DFT results

| compound | space group | case | theory | remark | result |
|---|---|---|---|---|---|
| Sn2Ge7Si3 | #156 | +4.5% shear strain between [1-100] and [11-20] | DFT-r2SCAN | without LO-TO splitting | highest Γ-point phonon frequency 449 1/cm |
| SrLi6F8 | R-3 | - | PET-MAD-S 1.6 (machine-learned potential) | - | Voigt–Reuss–Hill shear modulus 25.72 GPa; Hill-averaged Young's modulus 67.39 GPa; C11 100.8 GPa; C12 45.16 GPa; C13 38.60 GPa; C33 88.31 GPa |